Computed values

## clean (0001) facet of Ru, reaction HfCp2Me2 → Hf(C5H5)Me2* + C5H5* (HfCp2Me2 = bis(cyclopentadienyl)dimethylhafnium) at a full inhibitor layer of bis(dimethylamino)dimethylsilane (bound by SiMe2(NMe2)2 → SiC6H17N2* + ½ H2; 1.9 per nm²), less one molecule per cell,, 1.57 nm² cell, gas at 10 Pa
transition-state theory on optB88-vdW//r2SCAN+rVV10 results
remark: not checked against measurements; an unconfirmed saddle; with estimated vibrations
log10 of the surface reaction rate constant relative to the adsorbed state, k in s⁻¹, T = 250 °C: 2.6

## clean (110) facet of Cu, reaction Hf(NMe2)4 → Hf(NMe2)3* + NMe2* (Hf(NMe2)4 = tetrakis(dimethylamido)hafnium) at a full inhibitor layer of aniline (bound by aniline → C6H6N* + ½ H2; 3.7 per nm²), less one molecule per cell,, 1.08 nm² cell, gas at 10 Pa
transition-state theory on rev-vdW-DF2//r2SCAN+rVV10 results
remark: not checked against measurements; with estimated vibrations
log10 of the surface reaction rate constant relative to the adsorbed state, k in s⁻¹, T = 250 °C: 3.9

## a-HfO2 with a surface OH coverage of 6.7 per nm², reaction [C6H5FN]* + HfCl4 → Cl* + [C6H5FN]HfCl3 at a full inhibitor layer of FC6H4NH2 (bound by FC6H4NH2 + OH* → C6H5NF* + H2O; 3.3 per nm²), less one molecule per cell,, 1.19 nm² cell, gas at 10 Pa
transition-state theory on rev-vdW-DF2//r2SCAN+rVV10 results
remark: not checked against measurements; from a constrained structure, not a true saddle; one patch of a glass that a learned potential made; with estimated vibrations
log10 of the surface reaction rate constant relative to the adsorbed state, k in s⁻¹, T = 250 °C: -0.2

## clean (110) facet of W, reaction MoO2Cl2 → MoO2Cl2* (between the inhibitors) at a full inhibitor layer of ethanol (bound by EtOH → C2H5O* + ½ H2; 6.7 per nm²), less one molecule per cell,, 1.48 nm² cell, gas at 10 Pa
transition-state theory on rev-vdW-DF2//r2SCAN+rVV10 results
remark: not checked against measurements; from a constrained structure, not a true saddle; the adsorbed precursor is ionized, so this holds only at about one per cell; the inhibitors move aside, over an unknown barrier; the reference layer relaxed to a lower form; the top may be a constrained point on the way into the layer; with estimated vibrations
log10 of the surface reaction rate constant relative to the adsorbed state, k in s⁻¹, T = 400 °C: 7.5

## (0001) face of beta-Si3N4 carrying 6.0 silicon-hydrogen bonds and 6.0 NH groups per square nanometre, reaction Si-H* + HfCp(NMe2)3 → Si-Hf(C5H5)(NMe2)2* + HNMe2 (HfCp(NMe2)3 = (cyclopentadienyl)tris(dimethylamido)hafnium), 1.50 nm² cell, gas at 10 Pa
transition-state theory on optB88-vdW//r2SCAN+rVV10 results
remark: r2SCAN+rVV10 missed its lab check on sticking probabilities; a lower path may exist; with estimated vibrations
log10 of the surface reaction rate constant relative to the adsorbed state, k in s⁻¹, T = 250 °C: -10.0

## a-SiO2 with a surface OH coverage of 4.1 per nm², reaction O-H* + CoCp(CO)2 → O-Co(CO)2* + CpH (CoCp(CO)2 = dicarbonyl(cyclopentadienyl)cobalt) at a full inhibitor layer of acetic acid (bound by AcOH + OH* → C2H3O2* + H2O; 3.4 per nm²), less one molecule per cell,, 1.45 nm² cell, gas at 10 Pa
transition-state theory on HSE06-D3(BJ)//r2SCAN+rVV10 results
remark: not checked against measurements; one patch of a glass that a learned potential made; the slab has a lower form; with estimated vibrations
log10 of the surface reaction rate constant relative to the adsorbed state, k in s⁻¹, T = 250 °C: -8.7

## clean (100) surface of TiN, reaction [C6H6O3P]* + Ru(tmm)(CO)3 → [C6H6O3P]Ru(tmm)(CO)2* + CO (Ru(tmm)(CO)3 = tricarbonyl(trimethylenemethane)ruthenium) at a full inhibitor layer of phenylphosphonic acid (bound by PhPO3H2 → PC6H6O3* + ½ H2; 4.5 per nm²), 1.78 nm² cell, gas at 10 Pa
transition-state theory on rev-vdW-DF2//r2SCAN+rVV10 results
remark: not checked against measurements; from a constrained structure, not a true saddle; its electronic state is in doubt; with estimated vibrations
log10 of the surface reaction rate constant relative to the adsorbed state, k in s⁻¹, T = 250 °C: -44.1

## amorphous Al2O3 with 7.2 OH per nm², reaction O-[C3H9Si]* + InCp → O-In* + [C3H9Si]C5H5 (InCp = (cyclopentadienyl)indium) at a full inhibitor layer of (dimethylamino)trimethylsilane (bound by SiMe3(NMe2) + H* → SiC3H9* + C2H7N; 2.7 per nm²), less one molecule per cell,, 1.11 nm² cell, gas at 10 Pa
transition-state theory on rev-vdW-DF2//r2SCAN+rVV10 results
remark: not checked against measurements; one patch of a glass that a learned potential made; the slab has a lower form; with estimated vibrations
log10 of the surface reaction rate constant relative to the adsorbed state, k in s⁻¹, T = 250 °C: -9.6

## bare Mo(110), reaction [C5H4N]* + MoF6 → F* + [C5H4N]MoF5* at a full inhibitor layer of pyridine (bound by pyridine → C5H4N* + ½ H2; 4.6 per nm²), 1.54 nm² cell, gas at 10 Pa
transition-state theory on rev-vdW-DF2//r2SCAN+rVV10 results
remark: not checked against measurements; each molecule is taken to wait as the bound ion; from a constrained structure, not a true saddle; the adsorbed precursor is ionized, so this holds only at about one per cell; with estimated vibrations
log10 of the surface reaction rate constant relative to the adsorbed state, k in s⁻¹, T = 400 °C: -1.2